Relaxed structures from a DFT study of these cases:
- atomic S on the Si-terminated NiSi2(111) surface; 2.0 S atoms/nm²
- subsurface interstitial S under the Si-terminated NiSi2(111) surface; 2.0 S atoms/nm²
- inward diffusion of S at the Si-terminated NiSi2(111) surface; 2.0 S atoms/nm²
- outward diffusion of S at the Si-terminated NiSi2(111) surface; 2.0 S atoms/nm²
- the transition state for diffusion of S into the Si-terminated NiSi2(111) surface; 2.0 S atoms/nm²

They can include metastable forms, forms that only their symmetry keeps from distorting, and reference structures, such as a clean host or a free molecule. Many lattices were held, and may come from another functional. Learned potentials proposed many of the starting structures, and made any amorphous part.

A slab (16 Ni, 1 S and 32 Si atoms), relaxed in rev-vdW-DF2 with the first 16 atoms held:
49
Lattice="7.6835 0 0 -3.8417 6.6541 0 0 0 24.5" pbc="T T F"
Si 0 2.218 5.5
Si 3.842 2.218 5.5
Si -1.921 5.545 5.5
Si 1.921 5.545 5.5
Ni 1.921 1.109 6.284
Ni 5.763 1.109 6.284
Ni 0 4.436 6.284
Ni 3.842 4.436 6.284
Si 0 0 7.068
Si 3.842 0 7.068
Si -1.921 3.327 7.068
Si 1.921 3.327 7.068
Si 1.921 1.109 8.637
Si 5.763 1.109 8.637
Si 0 4.436 8.637
Si 3.842 4.436 8.637
Ni 3.85 0.005 9.433
Ni 7.678 0.001 9.414
Ni 1.92 3.327 9.415
Ni 5.761 3.322 9.414
Si 0 2.218 10.221
Si 3.838 2.226 10.237
Si -1.922 5.544 10.206
Si 1.926 5.537 10.237
Si 3.848 0.003 11.798
Si 1.917 3.324 11.78
Si 5.756 3.328 11.778
Si 3.839 6.647 11.778
Ni -1.918 5.546 12.529
Ni -0.004 2.215 12.569
Ni 3.831 2.239 12.6
Ni 1.934 5.524 12.6
Si 5.749 1.1 13.317
Si 1.916 1.103 13.374
Si -0.007 4.434 13.374
Si 3.863 4.447 13.444
Si -0.031 2.199 14.922
Si -1.91 5.551 14.904
Si 3.783 2.257 14.993
Si 1.926 5.472 14.993
Ni 5.668 1.053 15.555
Ni 1.869 1.123 15.684
Ni -0.013 4.382 15.684
Ni 3.891 4.463 15.787
Si -0.102 6.594 16.425
Si -0.044 0.082 16.523
Si -1.871 3.246 16.525
Si 1.919 3.325 16.558
S 6.136 1.322 17.806

A slab (16 Ni, 1 S and 32 Si atoms), relaxed in rev-vdW-DF2 with the first 16 atoms held:
49
Lattice="7.6835 0 0 -3.8417 6.6541 0 0 0 24.5" pbc="T T F"
Si 0 2.218 5.5
Si 3.842 2.218 5.5
Si -1.921 5.545 5.5
Si 1.921 5.545 5.5
Ni 1.921 1.109 6.284
Ni 5.763 1.109 6.284
Ni 0 4.436 6.284
Ni 3.842 4.436 6.284
Si 0 0 7.068
Si 3.842 0 7.068
Si -1.921 3.327 7.068
Si 1.921 3.327 7.068
Si 1.921 1.109 8.637
Si 5.763 1.109 8.637
Si 0 4.436 8.637
Si 3.842 4.436 8.637
Ni -1.889 3.336 9.376
Ni 1.915 3.329 9.437
Ni -0.014 6.647 9.44
Ni 3.832 6.649 9.447
Si 3.878 2.241 10.156
Si -1.939 5.52 10.248
Si 0.002 2.213 10.252
Si 1.894 5.538 10.252
Si -1.855 3.33 11.73
Si 1.901 3.36 11.804
Si -0.057 6.636 11.791
Si 3.739 6.603 11.802
Ni 3.927 2.3 12.425
Ni -2.047 5.464 12.646
Ni -0.001 2.193 12.672
Ni 1.79 5.534 12.663
Si 1.914 1.078 12.98
Si 5.803 1.058 13.415
Si 3.696 4.47 13.429
Si -0.124 4.399 13.488
Si 4.368 2.532 14.747
S 3.025 0.92 14.839
Si 1.755 5.407 15.086
Si -0.066 2.034 15.153
Si -2.16 5.312 15.199
Ni -0.151 4.274 15.819
Ni 5.717 0.938 15.861
Ni 3.583 4.264 15.893
Ni 1.603 0.836 16.375
Si 1.723 3.145 16.609
Si 5.668 3.164 16.683
Si -0.078 6.383 16.741
Si 3.58 6.388 16.753

A slab (16 Ni, 1 S and 32 Si atoms), relaxed in rev-vdW-DF2 with the first 16 atoms held:
49
Lattice="7.6835 0 0 -3.8417 6.6541 0 0 0 24.5" pbc="T T F"
Si 0 2.218 5.5
Si 3.842 2.218 5.5
Si -1.921 5.545 5.5
Si 1.921 5.545 5.5
Ni 1.921 1.109 6.284
Ni 5.763 1.109 6.284
Ni 0 4.436 6.284
Ni 3.842 4.436 6.284
Si 0 0 7.068
Si 3.842 0 7.068
Si -1.921 3.327 7.068
Si 1.921 3.327 7.068
Si 1.921 1.109 8.637
Si 5.763 1.109 8.637
Si 0 4.436 8.637
Si 3.842 4.436 8.637
Ni 3.846 0.003 9.405
Ni 7.679 0.003 9.406
Ni 5.763 3.321 9.405
Ni 1.921 3.327 9.454
Si -0.007 2.214 10.237
Si 3.85 2.213 10.235
Si -1.921 5.545 10.184
Si 1.921 5.554 10.236
Si -1.92 3.331 11.786
Si 1.922 3.328 11.838
Si -3.837 6.652 11.786
Si -0.003 6.652 11.784
Ni -1.92 5.545 12.458
Ni -0.013 2.21 12.574
Ni 3.859 2.208 12.571
Ni 1.921 5.565 12.572
Si 3.858 4.445 13.349
Si 1.923 1.089 13.351
Si 5.766 1.11 13.413
Si -0.015 4.447 13.35
Si 0.005 2.219 14.979
Si 3.843 2.216 14.976
Si 1.921 5.545 14.977
S -1.928 5.54 15.501
Ni 1.924 1.143 15.68
Ni 5.771 1.111 15.74
Ni 0.032 4.42 15.68
Ni 3.806 4.413 15.678
Si 1.92 3.325 16.515
Si 3.964 0.07 16.674
Si 7.576 0.063 16.689
Si 5.764 3.199 16.688
Si -1.89 5.555 17.783

A slab (16 Ni, 1 S and 32 Si atoms), relaxed in rev-vdW-DF2 with the first 16 atoms held:
49
Lattice="7.6835 0 0 -3.8417 6.6541 0 0 0 24.5" pbc="T T F"
Si 0 2.218 5.5
Si 3.842 2.218 5.5
Si -1.921 5.545 5.5
Si 1.921 5.545 5.5
Ni 1.921 1.109 6.284
Ni 5.763 1.109 6.284
Ni 0 4.436 6.284
Ni 3.842 4.436 6.284
Si 0 0 7.068
Si 3.842 0 7.068
Si -1.921 3.327 7.068
Si 1.921 3.327 7.068
Si 1.921 1.109 8.637
Si 5.763 1.109 8.637
Si 0 4.436 8.637
Si 3.842 4.436 8.637
Ni 0.016 0.006 9.428
Ni -1.922 3.34 9.42
Ni 1.897 3.329 9.399
Ni 3.849 0.032 9.473
Si -0.047 2.218 10.249
Si 3.828 2.272 10.332
Si -1.95 5.519 10.271
Si 2.035 5.495 10.276
Si 0.113 6.11 11.637
Si 1.794 3.256 11.707
Si -3.765 6.634 11.785
Si 5.712 3.384 11.85
Ni -0.068 2.245 12.601
Ni 2.21 5.26 12.727
Ni -1.874 5.622 12.693
Ni 3.658 2.686 12.753
S 4.376 0.761 13.241
Si 1.878 1.253 13.473
Si 0.072 4.412 13.479
Si 6.423 0.815 13.761
Si 4.109 4.587 13.819
Si 0.191 2.423 15.15
Si -1.722 5.771 15.126
Si 4.046 2.513 15.298
Si 2.19 5.627 15.287
Ni 2.104 1.352 15.816
Ni 0.192 4.631 15.793
Ni 6 1.294 15.956
Ni 4.113 4.681 16.133
Si 4.021 0.204 16.549
Si 0.275 0.243 16.715
Si -1.654 3.513 16.671
Si 2.118 3.52 16.725

A slab (16 Ni, 1 S and 32 Si atoms), relaxed in rev-vdW-DF2 with the first 16 atoms held:
49
Lattice="7.6835 0 0 -3.8417 6.6541 0 0 0 24.5" pbc="T T F"
Si 0 2.218 5.5
Si 3.842 2.218 5.5
Si -1.921 5.545 5.5
Si 1.921 5.545 5.5
Ni 1.921 1.109 6.284
Ni 5.763 1.109 6.284
Ni 0 4.436 6.284
Ni 3.842 4.436 6.284
Si 0 0 7.068
Si 3.842 0 7.068
Si -1.921 3.327 7.068
Si 1.921 3.327 7.068
Si 1.921 1.109 8.637
Si 5.763 1.109 8.637
Si 0 4.436 8.637
Si 3.842 4.436 8.637
Ni 2.01 3.36 9.337
Ni 5.663 3.304 9.451
Ni -0.023 6.619 9.492
Ni 3.851 6.637 9.526
Si -0.009 2.204 9.767
Si 3.82 2.132 10.332
Si 1.914 5.637 10.349
Si -1.969 5.492 10.408
S 0.271 3.313 11.547
Si 2.358 3.624 11.709
Si 7.524 0.065 12.031
Si 5.425 3.284 12.048
Si -0.178 6.597 11.954
Ni -2.116 5.506 12.838
Ni 3.537 2.123 12.861
Ni 1.757 5.596 12.881
Ni -0.432 2.156 13.146
Si 1.615 1.105 13.66
Si 3.654 4.458 13.657
Si 5.411 1.073 13.759
Si -0.229 4.476 13.819
Si 3.583 2.241 15.25
Si -2.139 5.621 15.241
Si 1.679 5.588 15.277
Si -0.281 2.269 15.401
Ni 3.618 4.474 15.936
Ni 1.669 1.16 16.029
Ni 5.478 1.135 16.099
Ni -0.252 4.513 16.125
Si 7.43 0.02 16.744
Si 1.693 3.377 16.732
Si 3.559 0.059 16.789
Si 5.491 3.366 16.757

A slab (16 Ni, 1 S and 32 Si atoms), relaxed in rev-vdW-DF2 with the first 16 atoms held:
49
Lattice="7.6835 0 0 -3.8417 6.6541 0 0 0 24.5" pbc="T T F"
Si 0 2.218 5.5
Si 3.842 2.218 5.5
Si -1.921 5.545 5.5
Si 1.921 5.545 5.5
Ni 1.921 1.109 6.284
Ni 5.763 1.109 6.284
Ni 0 4.436 6.284
Ni 3.842 4.436 6.284
Si 0 0 7.068
Si 3.842 0 7.068
Si -1.921 3.327 7.068
Si 1.921 3.327 7.068
Si 1.921 1.109 8.637
Si 5.763 1.109 8.637
Si 0 4.436 8.637
Si 3.842 4.436 8.637
Ni 3.846 0.011 9.429
Ni 1.924 3.325 9.411
Ni 5.756 3.323 9.433
Ni 3.839 6.651 9.404
Si 0.003 2.212 10.22
Si 1.923 5.542 10.215
Si -1.921 5.553 10.214
Si 3.829 2.224 10.268
Si 3.844 0.022 11.8
Si 1.908 3.317 11.776
Si 5.742 3.323 11.8
Si -3.836 6.65 11.767
Ni 1.929 5.539 12.544
Ni -1.911 5.56 12.535
Ni -0.009 2.204 12.553
Ni 3.804 2.241 12.663
Si -0.007 4.412 13.319
Si 5.753 1.112 13.365
Si 3.863 4.471 13.42
Si 1.886 1.108 13.475
Si -1.876 5.522 14.881
Si 1.9 5.479 14.857
Si -0.035 2.127 14.974
Si 3.786 2.216 15.072
Ni 5.697 1.018 15.646
Ni -0.01 4.381 15.597
Ni 3.92 4.473 15.747
Ni 1.874 1.06 15.813
Si -1.854 3.216 16.436
Si -0.012 6.562 16.444
Si 1.899 3.425 16.551
Si 2.55 5.953 17.258
S -2.992 6.211 17.323

A slab (16 Ni, 1 S and 32 Si atoms), relaxed in rev-vdW-DF2 with the first 16 atoms held:
49
Lattice="7.6835 0 0 -3.8417 6.6541 0 0 0 24.5" pbc="T T F"
Si 0 2.218 5.5
Si 3.842 2.218 5.5
Si -1.921 5.545 5.5
Si 1.921 5.545 5.5
Ni 1.921 1.109 6.284
Ni 5.763 1.109 6.284
Ni 0 4.436 6.284
Ni 3.842 4.436 6.284
Si 0 0 7.068
Si 3.842 0 7.068
Si -1.921 3.327 7.068
Si 1.921 3.327 7.068
Si 1.921 1.109 8.637
Si 5.763 1.109 8.637
Si 0 4.436 8.637
Si 3.842 4.436 8.637
Ni 3.831 0.01 9.406
Ni -1.916 3.331 9.418
Ni 1.93 3.309 9.417
Ni 3.834 6.652 9.437
Si 0.006 2.223 10.244
Si 3.856 2.215 10.226
Si -1.915 5.547 10.226
Si 1.893 5.533 10.21
Si 0.003 0.011 11.784
Si 3.8 0.016 11.777
Si -1.889 3.335 11.778
Si 1.92 3.298 11.787
Ni 3.869 2.217 12.545
Ni 1.808 5.502 12.526
Ni 0.027 2.214 12.611
Ni -1.93 5.564 12.579
Si 5.858 0.997 13.321
Si 3.774 4.536 13.251
Si 1.981 1.162 13.451
Si -0.087 4.39 13.482
S 4.775 2.707 14.631
Si 1.797 5.478 14.914
Si -1.921 5.668 14.942
Si 0.089 2.204 15.08
Ni 3.761 4.608 15.582
Ni 5.935 0.935 15.688
Ni 2.076 1.184 15.774
Ni -0.186 4.404 15.875
Si 0.071 6.577 16.426
Si 1.799 3.441 16.495
Si 0.186 0.027 16.614
Si 4.011 2.349 16.749
Si -2.16 4.382 17.254

A slab (16 Ni, 1 S and 32 Si atoms), relaxed in rev-vdW-DF2 with the first 16 atoms held:
49
Lattice="7.6835 0 0 -3.8417 6.6541 0 0 0 24.5" pbc="T T F"
Si 0 2.218 5.5
Si 3.842 2.218 5.5
Si -1.921 5.545 5.5
Si 1.921 5.545 5.5
Ni 1.921 1.109 6.284
Ni 5.763 1.109 6.284
Ni 0 4.436 6.284
Ni 3.842 4.436 6.284
Si 0 0 7.068
Si 3.842 0 7.068
Si -1.921 3.327 7.068
Si 1.921 3.327 7.068
Si 1.921 1.109 8.637
Si 5.763 1.109 8.637
Si 0 4.436 8.637
Si 3.842 4.436 8.637
Ni -1.891 3.336 9.388
Ni 1.893 3.343 9.409
Ni -3.829 6.637 9.446
Ni 0.005 6.645 9.426
Si 3.838 2.236 10.145
Si 0.002 2.194 10.27
Si -1.887 5.528 10.279
Si 1.911 5.557 10.284
Si 5.785 3.28 11.737
Si 3.804 0.02 11.838
Si 1.832 3.38 11.784
Si 3.866 6.604 11.792
Ni 3.695 2.307 12.37
Ni 0.066 2.128 12.637
Ni -1.959 5.467 12.629
Ni 1.838 5.563 12.661
Si 2.014 1.042 13.448
Si -0.042 4.347 13.427
Si 3.771 4.475 13.435
Si 6.299 0.734 13.809
S 4.918 2.321 14.091
Si -1.857 5.382 15.045
Si 0.195 2.029 15.189
Si 2.015 5.386 15.209
Ni 0.067 4.253 15.741
Ni 2.105 0.912 15.808
Si 4.011 2.049 16.022
Ni 3.922 4.367 15.973
Ni 6.028 0.888 16.276
Si 1.955 3.211 16.663
Si 0.125 6.359 16.707
Si -3.551 6.494 16.735
Si -1.713 3.287 16.856

A slab (16 Ni, 1 S and 32 Si atoms), relaxed in rev-vdW-DF2 with the first 16 atoms held:
49
Lattice="7.6835 0 0 -3.8417 6.6541 0 0 0 24.5" pbc="T T F"
Si 0 2.218 5.5
Si 3.842 2.218 5.5
Si -1.921 5.545 5.5
Si 1.921 5.545 5.5
Ni 1.921 1.109 6.284
Ni 5.763 1.109 6.284
Ni 0 4.436 6.284
Ni 3.842 4.436 6.284
Si 0 0 7.068
Si 3.842 0 7.068
Si -1.921 3.327 7.068
Si 1.921 3.327 7.068
Si 1.921 1.109 8.637
Si 5.763 1.109 8.637
Si 0 4.436 8.637
Si 3.842 4.436 8.637
Ni 5.754 3.328 9.425
Ni 1.905 3.378 9.37
Ni -0.027 6.627 9.467
Ni 3.847 6.636 9.473
Si 0.132 2.157 10.248
Si 3.767 2.21 10.198
Si -1.93 5.515 10.279
Si 1.91 5.557 10.326
Si 1.981 3.313 11.688
Si -1.313 3.459 11.664
Si -0.087 6.36 11.894
Si 3.968 6.403 11.865
S 5.443 1.615 12.133
Ni 3.424 1.948 12.693
Ni 1.965 5.33 12.737
Ni 0.444 1.973 12.757
Ni -1.936 5.206 12.831
Si 3.826 4.098 13.529
Si 0.122 4.193 13.586
Si 6.402 0.631 13.757
Si 1.99 0.652 13.759
Si 3.843 1.928 15.112
Si 0.15 1.993 15.213
Si -1.889 5.243 15.215
Si 1.989 5.228 15.165
Ni 5.821 0.847 15.872
Ni 3.88 4.14 15.903
Ni 0.06 4.183 15.896
Ni 1.962 0.807 16.041
Si 5.811 3.044 16.59
Si 0.082 6.386 16.628
Si 2.003 3.04 16.692
Si 3.883 6.337 16.679

A slab (16 Ni, 1 S and 32 Si atoms), relaxed in rev-vdW-DF2 with the first 16 atoms held:
49
Lattice="7.6835 0 0 -3.8417 6.6541 0 0 0 24.5" pbc="T T F"
Si 0 2.218 5.5
Si 3.842 2.218 5.5
Si -1.921 5.545 5.5
Si 1.921 5.545 5.5
Ni 1.921 1.109 6.284
Ni 5.763 1.109 6.284
Ni 0 4.436 6.284
Ni 3.842 4.436 6.284
Si 0 0 7.068
Si 3.842 0 7.068
Si -1.921 3.327 7.068
Si 1.921 3.327 7.068
Si 1.921 1.109 8.637
Si 5.763 1.109 8.637
Si 0 4.436 8.637
Si 3.842 4.436 8.637
Ni 3.833 0.012 9.407
Ni -1.917 3.331 9.419
Ni 1.93 3.31 9.416
Ni 3.836 6.652 9.435
Si 0.005 2.223 10.243
Si 3.855 2.217 10.23
Si -1.913 5.549 10.227
Si 1.895 5.532 10.209
Si 0.001 0.012 11.783
Si 3.808 0.019 11.781
Si -1.884 3.343 11.781
Si 1.927 3.293 11.787
Ni 3.883 2.219 12.55
Ni 1.813 5.494 12.522
Ni 0.029 2.212 12.609
Ni -1.927 5.575 12.577
Si 5.862 0.994 13.322
Si 3.78 4.539 13.252
Si 1.988 1.175 13.45
Si -0.084 4.391 13.474
S 4.778 2.72 14.645
Si 1.804 5.488 14.911
Si -1.921 5.687 14.938
Si 0.083 2.223 15.079
Ni 3.763 4.615 15.583
Ni 5.938 0.946 15.692
Ni 2.07 1.203 15.774
Ni -0.178 4.431 15.866
Si 0.067 6.603 16.398
Si 1.797 3.454 16.491
Si 0.191 0.036 16.623
Si 4.011 2.378 16.771
Si -2.148 4.452 17.255

A slab (16 Ni, 1 S and 32 Si atoms), relaxed in rev-vdW-DF2 with the first 16 atoms held:
49
Lattice="7.6835 0 0 -3.8417 6.6541 0 0 0 24.5" pbc="T T F"
Si 0 2.218 5.5
Si 3.842 2.218 5.5
Si -1.921 5.545 5.5
Si 1.921 5.545 5.5
Ni 1.921 1.109 6.284
Ni 5.763 1.109 6.284
Ni 0 4.436 6.284
Ni 3.842 4.436 6.284
Si 0 0 7.068
Si 3.842 0 7.068
Si -1.921 3.327 7.068
Si 1.921 3.327 7.068
Si 1.921 1.109 8.637
Si 5.763 1.109 8.637
Si 0 4.436 8.637
Si 3.842 4.436 8.637
Ni 3.832 0.012 9.408
Ni -1.918 3.33 9.42
Ni 1.93 3.31 9.416
Ni 3.835 6.652 9.434
Si 0.005 2.223 10.242
Si 3.855 2.216 10.231
Si -1.915 5.548 10.225
Si 1.895 5.532 10.207
Si 0 0.008 11.783
Si 3.81 0.016 11.782
Si -1.883 3.339 11.782
Si 1.931 3.289 11.787
Ni 1.816 5.491 12.519
Ni 0.03 2.211 12.607
Ni 3.89 2.213 12.552
Ni -1.927 5.572 12.573
Si 3.781 4.53 13.247
Si 5.864 0.991 13.321
Si 1.989 1.171 13.443
Si -0.082 4.391 13.472
S 4.765 2.708 14.669
Si 1.806 5.488 14.909
Si -1.926 5.681 14.924
Si 0.082 2.224 15.074
Ni 3.757 4.601 15.573
Ni 5.942 0.945 15.692
Ni 2.066 1.198 15.762
Ni -0.18 4.436 15.865
Si 0.065 6.609 16.381
Si 1.794 3.452 16.483
Si 0.185 0.026 16.617
Si 4.008 2.385 16.813
Si -2.159 4.515 17.256

A slab (16 Ni, 1 S and 32 Si atoms), relaxed in rev-vdW-DF2 with the first 16 atoms held:
49
Lattice="7.6835 0 0 -3.8417 6.6541 0 0 0 24.5" pbc="T T F"
Si 0 2.218 5.5
Si 3.842 2.218 5.5
Si -1.921 5.545 5.5
Si 1.921 5.545 5.5
Ni 1.921 1.109 6.284
Ni 5.763 1.109 6.284
Ni 0 4.436 6.284
Ni 3.842 4.436 6.284
Si 0 0 7.068
Si 3.842 0 7.068
Si -1.921 3.327 7.068
Si 1.921 3.327 7.068
Si 1.921 1.109 8.637
Si 5.763 1.109 8.637
Si 0 4.436 8.637
Si 3.842 4.436 8.637
Ni -1.911 3.334 9.415
Ni 1.92 3.325 9.4
Ni -0.004 6.651 9.399
Ni 7.671 0.001 9.451
Si 0.006 2.221 10.241
Si 3.853 2.216 10.199
Si 1.901 5.537 10.226
Si -1.924 5.551 10.222
Si 3.828 0.012 11.776
Si -1.899 3.323 11.805
Si 1.947 3.305 11.77
Si 3.791 6.651 11.843
Ni 3.888 2.214 12.478
Ni 1.85 5.505 12.544
Ni -1.949 5.57 12.539
Ni 0.034 2.212 12.58
Si 5.756 1.094 13.408
Si 2.011 1.179 13.368
Si -0.066 4.421 13.412
Si 3.807 4.395 13.35
Si 1.821 5.488 14.914
Si -1.935 5.678 14.852
Si 0.08 2.223 15.006
Ni 2.162 1.26 15.648
Ni 3.786 4.554 15.628
Ni 6.014 0.924 15.715
Ni -0.217 4.445 15.756
S 4.199 2.273 15.943
Si 1.721 3.488 16.497
Si 0.296 0.12 16.581
Si 0.145 6.541 16.663
Si -2.122 4.885 17.252
Si 3.72 3.379 17.853

A slab (16 Ni, 1 S and 32 Si atoms), relaxed in rev-vdW-DF2 with the first 16 atoms held:
49
Lattice="7.6835 0 0 -3.8417 6.6541 0 0 0 24.5" pbc="T T F"
Si 0 2.218 5.5
Si 3.842 2.218 5.5
Si -1.921 5.545 5.5
Si 1.921 5.545 5.5
Ni 1.921 1.109 6.284
Ni 5.763 1.109 6.284
Ni 0 4.436 6.284
Ni 3.842 4.436 6.284
Si 0 0 7.068
Si 3.842 0 7.068
Si -1.921 3.327 7.068
Si 1.921 3.327 7.068
Si 1.921 1.109 8.637
Si 5.763 1.109 8.637
Si 0 4.436 8.637
Si 3.842 4.436 8.637
Ni -1.9 3.332 9.406
Ni 1.912 3.332 9.412
Ni 3.851 6.636 9.44
Ni -0.007 6.653 9.407
Si 3.841 2.224 10.198
Si 0.007 2.198 10.266
Si -1.888 5.532 10.269
Si 1.895 5.558 10.25
Si 3.794 0.061 11.811
Si 5.782 3.282 11.764
Si 1.852 3.378 11.781
Si -3.818 6.623 11.788
Ni 3.719 2.317 12.454
Ni 0.071 2.137 12.616
Ni -1.93 5.506 12.605
Ni 1.813 5.601 12.58
Si -0.072 4.312 13.435
Si 3.764 4.505 13.351
Si 2.017 1.094 13.495
Si 6.275 0.776 13.809
S 4.95 2.397 14.246
Si 1.764 5.266 14.927
Si -1.833 5.505 14.974
Si 0.208 1.942 15.329
Ni 3.753 4.616 15.691
Ni -0.084 4.179 15.8
Ni 2.281 0.998 15.861
Ni 6.255 0.434 16.12
Si 4.271 2.158 16.331
Si 1.983 3.275 16.532
Si 0.225 6.343 16.636
Si -3.235 6.442 16.955
Si -2.037 4.086 17.135
